DFT results

Crystal  Case  Theory  Average distance between the defect O atom and 2 neighboring Si atoms [angstrom]  Average distance between the defect N atom and 3 neighboring Si atoms [angstrom]
4H-SiC  N-O pair (NC–OC), polytype 4H, defect charge -1, local symmetry C1  PBEsol at r²SCAN's lattice  1.671  1.773